{"compound": "Mg3Ni2Ga", "space_group": "Fd-3m", "system": "r2SCAN structure", "method": "PBEsol + Boltzmann transport with a constant relaxation time", "remark": "the same calculation in r2SCAN missed its lab check on Hall coefficients for a constant mean free path", "weak-field ordinary Hall coefficient at 295 K [×10⁻¹⁰ m³/C]": -0.273}
{"compound": "Ca2Pd2Ge", "space_group": "#43", "system": "after r2SCAN structural relaxation, unit cell with c < a < b", "method": "r2SCAN+SOC + Boltzmann transport with a constant mean free path", "remark": "not checked against measurements", "transverse orbital magnetoresistance Δρ/ρ at Bλ = 100 T nm (averaged over three axes) [%]": 3.6, "transverse orbital magnetoresistance Δρ/ρ at Bλ = 1000 T nm (averaged over three axes) [%]": 130, "orbital Δρ_∥/ρ_0 averaged over three axes at Bℓ = 100 T·nm [%]": 1.6, "orbital Δρ_∥/ρ_0 averaged over three axes at Bℓ = 1000 T·nm [%]": 18}
{"compound": "Pt adatom on a free-standing 1T-ZrS2 monolayer with a nearest-neighbour S divacancy across the layer, one vacancy in the top and one in the bottom face", "method": "rev-vdW-DF2 on r2SCAN+rVV10 geometries", "remark": "not checked against measurements; the empty opening is metastable; assumes that the spin changes freely; leaving the opening costs more", "permeation barrier across the sheet, referenced to the landing site [eV]": 1.14}
{"compound": "an O vacancy near the interface of SiO2 on Si0.5Ge0.5(001) strained to Si", "system": "4.5 Å into the amorphous SiO2 from interface 2, at a site bonded to 2 Si", "method": "TASK", "remark": "one site in one model; shallow levels aren't counted", "sole stable charge state within the Si0.5Ge0.5 band gap [e]": 0.00}
{"compound": "P42/nmc-phase Hf0.5Zr0.5O2 whose cation sites are 12.5% V and whose anion sites are 6.25% N", "system": "zero stress, one Hf14Zr14V4O60N4 special quasirandom structure (SQS)", "method": "PBEsol", "remark": "not checked against measurements; the tetragonal cell is distorted, and is tetragonal only on average", "tr(ε_∞)/3": 5.82}
{"compound": "RuCl2(CO)3 + H → RuCl(CO)3 + HCl reaction with all species adsorbed on Ru(0001)", "method": "r2SCAN+rVV10//rev-vdW-DF2", "remark": "the same calculation in rev-vdW-DF2 missed its lab check; only an estimate, as no saddle converged", "activation energy relative to the separately adsorbed reactants [eV]": 1.88}
{"compound": "the reaction MoCp2Cl* → MoCpCl* + (Cp)* on Mo(110)", "method": "r2SCAN+rVV10//rev-vdW-DF2", "remark": "this method puts whole depositions too far uphill", "reaction energy for separately adsorbed reactants and products [eV]": -0.45}
{"compound": "a-Al2O3 slab with 7.2 surface OH per nm²", "system": "reaction RuCp2 → Ru(C5H5)* + C5H5* (RuCp2 = bis(cyclopentadienyl)ruthenium), supercell area of 1.11 nm²", "method": "r2SCAN+rVV10", "remark": "this method missed its lab check on barriers; a higher saddle may lie on the way; one patch of a glass that a learned potential made; the saddle covers only part of the step; the saddle may be that of another motion; the slab has a lower form", "transition-state energy relative to the adsorbed state [eV]": 3.41, "transition-state energy relative to the separated reactants [eV]": 2.51}
{"compound": "gas-phase dissociative electron attachment e⁻ + IrCp(C2H4) → IrCp⁻ + C2H4", "method": "PBE0-D3(BJ)//ωB97X-D3(BJ)", "remark": "not checked against measurements", "minimum energy thermochemically required for the reaction at 0 K [eV]": 1.92}
{"compound": "La3MgBi5", "space_group": "#193", "system": "crystal structure from r2SCAN", "method": "r2SCAN + Boltzmann transport with a constant relaxation time", "remark": "this method missed its lab check on Hall coefficients for a constant mean free path; without dispersion, so weakly bound layers or chains may lie too far apart; a component's sign depends on the scattering that is assumed", "295 K ordinary Hall coeff. (low field, B along a, − for electrons, + for holes) [×10⁻¹⁰ m³/C]": 2.91, "ordinary Hall resistivity per unit field ρ_H/B at 295 K for weak B along c (negative for electron-like conduction) [×10⁻¹⁰ m³/C]": 30.6, "direction-averaged initial slope dρ_H/dB of the ordinary Hall resistivity at 295 K (negative if electron-like) [×10⁻¹⁰ m³/C]": 12.1}
{"compound": "N at the interface of a Σ13 (320)[001] symmetric tilt bicrystal of fcc Cu", "system": "solute in interstitial positions, 1.45 per nm² of boundary area", "method": "PBEsol + Landauer transport", "remark": "the same calculation in r2SCAN missed its lab check on pure metals' clean boundaries; may not be converged", "impurity-induced excess boundary resistance (resistance × area) [fΩ m²]": 0.231, "specific resistance [fΩ m²]": 0.347, "average electron reflection coefficient [%]": 28.8, "Landauer conductance divided by cross-sectional area [×10¹⁵ S/m²]": 0.8304}
{"compound": "diamond cubic Si", "space_group": "Fd-3m", "system": "interstitial Fe, charge 0, spin 1, about Td symmetry, nucleus: Si with 4 Si at 2.36 Å, 5.94 Å from the atom with the most spin, mean of 12 alike", "method": "PBEsol on HSE06 geometries", "remark": "the isotropic part lacks core polarization", "A_iso(²⁹Si) [MHz]": 0.91, "²⁹Si dipolar hyperfine coupling T (A∥ = a_iso + 2T) [MHz]": -0.18}